Simulation summary

- the aqueous cleavage of the Si-C bond of Si(OH)2F-CH3 (a cluster model of a low-k organosilicate) by F⁻ with NH4⁺, 3 further explicit waters, etchant at 1 mol/L, its parts already together, associative path: ωB97M-V/C-PCM//B3LYP-D4 (remark: this method missed its lab check) Gibbs energy of activation at 25 °C taken as the largest increase from the reactants or any preceding minimum 165.4 kJ mol⁻¹, log10 of the Eyring rate constant per bond (s⁻¹) at 25 °C and 1 M preassociated etchant -16.2
- H₂O₂-mediated oxidation of the Si-Si bond of SiH₃-SiH₃ (cluster model for Si) in water, 1 M etchant, 4 extra explicit solvent waters, competing path to the lowest found, oxidation in multiple steps: LC-ωPBE-D3(BJ)/SMD//B3LYP-D4 (remark: this method missed its lab check) Gibbs energy of activation at 25 °C taken as the largest increase from the reactants or any preceding minimum 146.2 kJ mol⁻¹
- the aqueous cleavage of the Si-O bond of Si(OH)3-OB(OH)3⁻ (a cluster model of borosilicate glass) by HF with H3PO4, 3 further explicit waters, etchant at 1 mol/L, its parts already together, associative path: PBE0-D3(BJ)/SMD//B3LYP-D4 (remark: this method missed its lab check) Gibbs energy of activation at 25 °C taken as the largest increase from the reactants or any preceding minimum 62.0 kJ mol⁻¹, log10 of the Eyring rate constant per bond (s⁻¹) at 25 °C and 1 M preassociated etchant 1.9
- peracetic acid/HF-mediated oxidation of the Ge-Ge bond of Ge(OH)₃-GeH₃ (cluster model for Ge) in water, 3 extra waters included explicitly, relative to the preassociated etchant at 1 M, multistep oxidation path: r2SCAN-D4/SMD//B3LYP-D4 (remark: this method missed its lab check; ωB97M-V's barriers for Ge and SiGe are far above those from measured etch rates) Gibbs energy of activation at 25 °C taken as the largest increase from the reactants or any preceding minimum 73.1 kJ mol⁻¹, log10 of the Eyring rate constant per bond (s⁻¹) at 25 °C and 1 M preassociated etchant 0.0
- aqueous cleavage of the Si-O bond of SiF-O at a bridgehead of the cage Si(OSiH2O)3SiH (a cluster model of SiO2) by H3PO4, 3 additional explicit H₂O, etchant at 1 mol L⁻¹, associative reaction path: ωB97M-V/C-PCM//B3LYP-D4 (remark: this method missed its lab check) Gibbs energy of activation at 25 °C taken as the largest increase from the reactants or any preceding minimum 68.1 kJ mol⁻¹, log10 of the Eyring rate constant per bond (s⁻¹) at 25 °C and 1 M etchant 0.9
- the aqueous cleavage of the Sn-O bond of Sn(CH3)(OH)2-OSn(OH)2CH3 (a cluster model of a tin-oxo resist) by H3PO4, 3 further explicit waters, etchant at 1 mol/L, a path on which the metal first binds the new group: LC-ωPBE-D3(BJ)/SMD//B3LYP-D4 (remark: this method missed its lab check; a deeper minimum may come first, from which it would be higher; rough, as its top isn't a saddle; the metal has fewer neighbors than in many solids, so may react far more easily than its film; the metal may hold too few waters; ωB97M-V's barriers on metals are below measured ones; forms with a further bridge, which can be much lower, were left out) Gibbs energy of activation at 25 °C taken as the largest increase from the reactants or any preceding minimum 28.1 kJ mol⁻¹
- aqueous cleavage of the Si-N bond of Si(SiH3)3-NHSiH3 (a cluster model of silicon-rich nitride) by water, microsolvated by 3 additional waters, in pure water, associative channel: LC-ωPBE-D3(BJ)/SMD//B3LYP-D4 (remark: this method missed its lab check; ωB97M-V's Si-N barriers are far below those from measured etch rates) Gibbs energy of activation at 25 °C taken as the largest increase from the reactants or any preceding minimum 105.8 kJ mol⁻¹, log10 of the pseudo-first-order Eyring rate constant per bond in s⁻¹ at 25 °C in pure water -5.7
- wet-etch reaction in which aqueous OH⁻ breaks the Si-Si bond of silicon modeled as a Si(SiH₃)F₂-SiH₃ cluster, no additional explicit H2O molecules, 1 mol/L etchant, associative route: r2SCAN-D4/SMD//B3LYP-D4 (remark: this method missed its lab check; with so few waters the barrier may be far off) Gibbs energy of activation at 25 °C taken as the largest increase from the reactants or any preceding minimum 35.0 kJ mol⁻¹, log10 of the Eyring rate constant per bond (s⁻¹) at 25 °C and 1 M etchant 6.7
- water attack on the Si(NH₂)₂-NH Si-N bond of the cyclic silicon nitride cluster Si(NH₂)₂NH(SiH₂NH)₃ in aqueous solution, microsolvated by 3 additional waters, in pure water, associative channel: r2SCAN-D4/SMD//B3LYP-D4 (remark: this method missed its lab check; ωB97M-V's Si-N barriers are far below those from measured etch rates) Gibbs energy of activation at 25 °C taken as the largest increase from the reactants or any preceding minimum 73.6 kJ mol⁻¹, log10 of the pseudo-first-order Eyring rate constant per bond in s⁻¹ at 25 °C in pure water -0.1
- Si–O bond cleavage in the silicon oxynitride cluster model Si(NH₂)(OH)₂-OSiH₃ by H₂F₃⁻ in aqueous solution, 3 additional explicit H₂O, etchant at 1 mol L⁻¹, associative reaction path: LC-ωPBE-D3(BJ)/SMD//B3LYP-D4 (remark: this method missed its lab check; probably overstates the barrier, as another protonated group would leave first) Gibbs energy of activation at 25 °C taken as the largest increase from the reactants or any preceding minimum 43.7 kJ mol⁻¹, log10 of the Eyring rate constant per bond (s⁻¹) at 25 °C and 1 M etchant 5.1
- Si-N hydrolysis step in acidic wet etching of SiCN (modeled by the SiF₃-N(CH₃)SiH₃ cluster) with aqueous H₃O⁺, 3 extra explicit H2O, [etchant] = 1 M, associative alternative to the lowest pathway found: r2SCAN-D4/SMD//B3LYP-D4 (remark: this method missed its lab check; rough, as a constrained structure stands in for a saddle; ωB97M-V's Si-N barriers are far below those from measured etch rates) Gibbs energy of activation at 25 °C taken as the largest increase from the reactants or any preceding minimum 56.7 kJ mol⁻¹
- aqueous Ti-O scission with H₂O₂ as the etching species (no O-O cleavage, Ti(OH)₃-OTi(OH)₃ cluster for TiO₂), 1 M etchant, 3 more waters treated explicitly, bond from the metal to the incoming group forms first: ωB97M-V/SMD//B3LYP-D4 (remark: this method missed its lab check; the metal has fewer neighbors than in many solids, so may react far more easily than its film; the metal may hold too few waters; ωB97M-V's barriers on metals are below measured ones; forms with a further bridge, which can be much lower, were left out) Gibbs energy of activation at 25 °C taken as the largest increase from the reactants or any preceding minimum 47.0 kJ mol⁻¹, log10 of the Eyring rate constant per bond (s⁻¹) at 25 °C and 1 M etchant 4.6
- breaking by F⁻ in the presence of NH₄⁺, in water, of the Si-Si bond of an edge Si(OH)₂-Si on a ten-atom silicon cage capped with H (a (100)-face cluster model of silicon), microsolvated by 3 additional H2O, c(preassociated etchant) = 1 mol/L, associative path: r2SCAN-D4/SMD//B3LYP-D4 (remark: this method missed its lab check) Gibbs energy of activation at 25 °C taken as the largest increase from the reactants or any preceding minimum 35.2 kJ mol⁻¹, log10 of the Eyring rate constant per bond (s⁻¹) at 25 °C and 1 M preassociated etchant 6.6
- rupture of the Si–N linkage of Si(OH)₃–NHSiH₃ (a molecular model of silicon nitride) by H₃PO₄ and H₃O⁺ acting together in water, microsolvated by 3 additional H2O, c(preassociated etchant) = 1 mol/L, associative path: ωB97M-V/C-PCM//B3LYP-D4 (remark: this method missed its lab check; ωB97M-V's Si-N barriers are far below those from measured etch rates) Gibbs energy of activation at 25 °C taken as the largest increase from the reactants or any preceding minimum 44.1 kJ mol⁻¹, log10 of the Eyring rate constant per bond (s⁻¹) at 25 °C and 1 M preassociated etchant 5.1
- reaction SiF₃-OZr(OH)₃ + HF (aqueous Si–O cleavage, Zr silicate cluster model), 3 additional explicit H₂O, etchant at 1 mol L⁻¹, associative reaction path: PBE0-D3(BJ)/SMD//B3LYP-D4 (remark: this method missed its lab check; the metal has fewer neighbors than in many solids, so may react far more easily than its film; the metal may hold too few waters; forms with a further bridge, which can be much lower, were left out) Gibbs energy of activation at 25 °C taken as the largest increase from the reactants or any preceding minimum 39.4 kJ mol⁻¹, log10 of the Eyring rate constant per bond (s⁻¹) at 25 °C and 1 M etchant 5.9
- the aqueous cleavage of the In-As bond of In(OH)2(H2O)-AsH2 (a cluster model of InAs) by HF, 6 further explicit waters, etchant at 1 mol/L, an alternative to the lowest path found, a path on which the metal first binds the new group: r2SCAN-D4/SMD//B3LYP-D4 (remark: this method missed its lab check; rough, as a constrained structure stands in for a saddle; the metal has fewer neighbors than in many solids, so may react far more easily than its film; the metal may hold too few waters; ωB97M-V's barriers on metals are below measured ones) Gibbs energy of activation at 25 °C taken as the largest increase from the reactants or any preceding minimum 80.4 kJ mol⁻¹
- aqueous OH⁻ etching of the ring Si–Si bond SiH(OH)-SiH₂ in SiH(OH)(SiH₂)₅, a cluster model of a-Si, 3 additional explicit H₂O, etchant at 1 mol L⁻¹, associative reaction path: PBE0-D3(BJ)/SMD//B3LYP-D4 (remark: this method missed its lab check) Gibbs energy of activation at 25 °C taken as the largest increase from the reactants or any preceding minimum 61.3 kJ mol⁻¹, log10 of the Eyring rate constant per bond (s⁻¹) at 25 °C and 1 M etchant 2.1
- the aqueous cleavage of the Si-C bond of SiF3-CH2SiH3 (a cluster model of SiC or SiCO) by OH⁻ with N(CH3)4⁺, 3 further explicit waters, etchant at 1 mol/L, its parts already together, associative path: PBE0-D3(BJ)/SMD//B3LYP-D4 (remark: this method missed its lab check) Gibbs energy of activation at 25 °C taken as the largest increase from the reactants or any preceding minimum 134.7 kJ mol⁻¹, log10 of the Eyring rate constant per bond (s⁻¹) at 25 °C and 1 M preassociated etchant -10.8
- Zn–Se bond cleavage in Zn(OH)(H₂O)₂-SeH (a cluster model of ZnSe) by HCl in aqueous solution, 1 M pre-complexed etchant, +3 explicit H2O, new metal-ligand bond forms first: r2SCAN-D4/SMD//B3LYP-D4 (remark: this method missed its lab check; the metal has fewer neighbors than in many solids, so may react far more easily than its film; the metal may hold too few waters; ωB97M-V's barriers on metals are below measured ones) Gibbs energy of activation at 25 °C taken as the largest increase from the reactants or any preceding minimum 55.7 kJ mol⁻¹, log10 of the Eyring rate constant per bond (s⁻¹) at 25 °C and 1 M preassociated etchant 3.0
- reaction in which peracetic acid oxidizes the Si–Ge bond of the SiGe model cluster Si(OH)₃–Ge(SiH₃)₃ in water, with 3 extra water molecules treated explicitly, 1 mol L⁻¹ etchant, oxidation via a multistep mechanism: ωB97M-V/SMD//B3LYP-D4 (remark: this method missed its lab check; ωB97M-V's barriers for Ge and SiGe are far above those from measured etch rates) Gibbs energy of activation at 25 °C taken as the largest increase from the reactants or any preceding minimum 74.1 kJ mol⁻¹, log10 of the Eyring rate constant per bond (s⁻¹) at 25 °C and 1 M etchant -0.2, per-bond log_10(k_TST/L mol⁻¹ s⁻¹) at 25 °C in the dilute limit -0.2
- the aqueous cleavage of the Si-N bond of SiF3-NHSiH3 (a cluster model of silicon nitride) by water, 1 further explicit water, in pure water, associative path: LC-ωPBE-D3(BJ)/SMD//B3LYP-D4 (remark: this method missed its lab check; ωB97M-V's Si-N barriers are far below those from measured etch rates) Gibbs energy of activation at 25 °C taken as the largest increase from the reactants or any preceding minimum 55.6 kJ mol⁻¹, log10 of the pseudo-first-order Eyring rate constant per bond in s⁻¹ at 25 °C in pure water 3.1
- reaction of the SiO₂ model cluster Si(OSiH₃)₂(OH)-OH with HF₂⁻ and NH₄⁺ in water that breaks the Si–O bond, microsolvated by 3 additional H2O, c(preassociated etchant) = 1 mol/L, associative path: r2SCAN-D4/SMD//B3LYP-D4 (remark: this method missed its lab check) Gibbs energy of activation at 25 °C taken as the largest increase from the reactants or any preceding minimum 46.9 kJ mol⁻¹, log10 of the Eyring rate constant per bond (s⁻¹) at 25 °C and 1 M preassociated etchant 4.6
- the aqueous cleavage of the Si-O bond of Si-OH at a bridgehead of the cage Si(OSiH2O)3SiH (a cluster model of SiO2) by water (helped by H3PO4), 3 further explicit waters, etchant at 1 mol/L, associative path: ωB97M-V/C-PCM//B3LYP-D4 (remark: this method missed its lab check) Gibbs energy of activation at 25 °C taken as the largest increase from the reactants or any preceding minimum 81.2 kJ mol⁻¹, log10 of the Eyring rate constant per bond (s⁻¹) at 25 °C and 1 M etchant -1.4
- water-induced In–O bond scission in aqueous InCl₂(H₂O)-OIn(OH)₂(H₂O) (a molecular model of In₂O₃), hydrolysis pathway, in pure water, 3 extra water molecules treated explicitly: LC-ωPBE-D3(BJ)/SMD//B3LYP-D4 (remark: this method missed its lab check; the metal has fewer neighbors than in many solids, so may react far more easily than its film; the metal may hold too few waters; ωB97M-V's barriers on metals are below measured ones; forms with a further bridge, which can be much lower, were left out) Gibbs energy of activation at 25 °C taken as the largest increase from the reactants or any preceding minimum 38.9 kJ mol⁻¹, log10 of the pseudo-first-order Eyring rate constant per bond in s⁻¹ at 25 °C in pure water 6.0
- reaction in which peracetic acid oxidizes the Si–Ge bond of the SiGe model cluster SiH(GeH₃)(SiH₃)–GeH₃ in water, 1 M etchant, 3 extra explicit solvent waters, competing path to the lowest found, oxidation in multiple steps: r2SCAN-D4/SMD//B3LYP-D4 (remark: this method missed its lab check; rough, as a constrained structure stands in for a saddle; ωB97M-V's barriers for Ge and SiGe are far above those from measured etch rates) Gibbs energy of activation at 25 °C taken as the largest increase from the reactants or any preceding minimum 80.3 kJ mol⁻¹
- the aqueous cleavage of the Si-C bond of SiF3-CH2Cl (a cluster model of a low-k film, as made or after a plasma) by acid hydrolysis with H3O⁺, 3 further explicit waters, etchant at 1 mol/L, associative path: LC-ωPBE-D3(BJ)/SMD//B3LYP-D4 (remark: this method missed its lab check; probably too high, as the hydronium must stay beside the bond) Gibbs energy of activation at 25 °C taken as the largest increase from the reactants or any preceding minimum 178.3 kJ mol⁻¹, log10 of the Eyring rate constant per bond (s⁻¹) at 25 °C and 1 M etchant -18.4
- the aqueous cleavage of the Si-O bond of SiF3-OPO(OH)2 (a cluster model of phosphosilicate glass) by H3PO4, 3 further explicit waters, etchant at 1 mol/L, associative path: ωB97M-V/C-PCM//B3LYP-D4 (remark: this method missed its lab check) effective activation Gibbs energy at 25 °C (maximum rise above the lowest preceding minimum, reactants and off-path minima included) 44.1 kJ mol⁻¹, log10 of the Eyring rate constant per bond (s⁻¹) at 25 °C and 1 M etchant 5.1
- the aqueous oxidation of the Si-Si bond of SiH(OH)-Si on an edge of a ten-atom cage cut from silicon and capped with H, as on a (100) face (a cluster model of silicon) by H2O2 with HCl, 3 further explicit waters, etchant at 1 mol/L, its parts already together, multistep oxidation: ωB97M-V/C-PCM//B3LYP-D4 (remark: this method missed its lab check) Gibbs energy of activation at 25 °C taken as the largest increase from the reactants or any preceding minimum 107.8 kJ mol⁻¹, log10 of the Eyring rate constant per bond (s⁻¹) at 25 °C and 1 M preassociated etchant -6.1
- Si-N cleavage reaction in the SiN_x wet etch by aqueous H₃PO₄ (model cluster SiF₃-NHSiF₃), 3 extra explicit H2O, [etchant] = 1 M, associative alternative to the lowest pathway found: ωB97M-V/C-PCM//B3LYP-D4 (remark: this method missed its lab check; ωB97M-V's Si-N barriers are far below those from measured etch rates) Gibbs energy of activation at 25 °C taken as the largest increase from the reactants or any preceding minimum 48.4 kJ mol⁻¹
- aqueous cleavage of the Si-C bond of Si(OH)2F-CH2SiH3 (a cluster model of SiC or SiCO) by water (helped by ethylenediamine), 3 extra explicit H2O, [etchant] = 1 M, associative alternative to the lowest pathway found: r2SCAN-D4/SMD//B3LYP-D4 (remark: this method missed its lab check) Gibbs energy of activation at 25 °C taken as the largest increase from the reactants or any preceding minimum 115.4 kJ mol⁻¹
- aqueous scission of the gallium–nitrogen bond in GaCl₂(H₂O)-NHGa(OH)₂(H₂O) (a molecular model for GaN) by HF in the presence of H₃O⁺, 1 M pre-complexed etchant, +3 explicit H2O, new metal-ligand bond forms first: LC-ωPBE-D3(BJ)/SMD//B3LYP-D4 (remark: this method missed its lab check; the metal has fewer neighbors than in many solids, so may react far more easily than its film; the metal may hold too few waters; ωB97M-V's barriers on metals are below measured ones; forms with a further bridge, which can be much lower, were left out) Gibbs energy of activation at 25 °C taken as the largest increase from the reactants or any preceding minimum 69.8 kJ mol⁻¹, log10 of the Eyring rate constant per bond (s⁻¹) at 25 °C and 1 M preassociated etchant 0.6
- aqueous cleavage of the Si-P bond of SiH2(OH)-PH2 (a cluster model of phosphorus-doped silicon) by OH⁻ with N(CH3)4⁺, microsolvated by 3 additional H2O, c(preassociated etchant) = 1 mol/L, associative path: PBE0-D3(BJ)/SMD//B3LYP-D4 (remark: this method missed its lab check) Gibbs energy of activation at 25 °C taken as the largest increase from the reactants or any preceding minimum 57.6 kJ mol⁻¹, log10 of the Eyring rate constant per bond (s⁻¹) at 25 °C and 1 M preassociated etchant 2.7